Simulation summary

At the G0W0@r2SCAN (with r2SCAN's spin-orbit coupling added) level, NaYO₂ (sodium yttrium oxide) (#166) shows a computed smallest direct gap from G0W0 with spin-orbit coupling of 6.88 eV and a lowest direct bandgap relative to the fundamental bandgap (one-shot GW with spin-orbit interaction) of 0.00 eV.

According to G0W0@r2SCAN (with r2SCAN's spin-orbit coupling added), YSc(PO₄)₂ (#119) has a computed smallest direct gap from G0W0 with spin-orbit coupling of 7.92 eV and a lowest direct bandgap relative to the fundamental bandgap (one-shot GW with spin-orbit interaction) of 0.20 eV.

At the G0W0@r2SCAN (with r2SCAN's spin-orbit coupling added) level, InGeTe₃ (#162) shows a computed smallest direct gap from G0W0 with spin-orbit coupling of 1.13 eV and a lowest direct bandgap relative to the fundamental bandgap (one-shot GW with spin-orbit interaction) of 0.21 eV.

At the G0W0@r2SCAN (with r2SCAN's spin-orbit coupling added) level, CdZn₄Se₅ (#119) shows a computed smallest direct gap from G0W0 with spin-orbit coupling of 2.32 eV and a lowest direct bandgap relative to the fundamental bandgap (one-shot GW with spin-orbit interaction) of 0.00 eV.

At the G0W0@r2SCAN (with r2SCAN's spin-orbit coupling added) level, PtSiSb (#61) shows a computed smallest direct gap from G0W0 with spin-orbit coupling of 0.53 eV and a lowest direct bandgap relative to the fundamental bandgap (one-shot GW with spin-orbit interaction) of 0.18 eV.

At the G0W0@r2SCAN (with r2SCAN's spin-orbit coupling added) level, Sr2Ta2O7 (P21/c) shows a computed smallest direct gap from G0W0 with spin-orbit coupling of 5.15 eV and a lowest direct bandgap relative to the fundamental bandgap (one-shot GW with spin-orbit interaction) of 0.00 eV.

At the G0W0@r2SCAN (with r2SCAN's spin-orbit coupling added) level, Ruddlesden–Popper Sr₃Zr₂O₇ (#36) shows a computed smallest direct gap from G0W0 with spin-orbit coupling of 6.02 eV and a lowest direct bandgap relative to the fundamental bandgap (one-shot GW with spin-orbit interaction) of 0.01 eV.

According to G0W0@r2SCAN (with r2SCAN's spin-orbit coupling added), Na₅InCl₈ (#65) has a computed smallest direct gap from G0W0 with spin-orbit coupling of 7.25 eV and a lowest direct bandgap relative to the fundamental bandgap (one-shot GW with spin-orbit interaction) of 0.10 eV.

At the G0W0@r2SCAN (with r2SCAN's spin-orbit coupling added) level, SrLa2O4 (Fd-3m) shows a computed smallest direct gap from G0W0 with spin-orbit coupling of 5.53 eV and a lowest direct bandgap relative to the fundamental bandgap (one-shot GW with spin-orbit interaction) of 0.00 eV.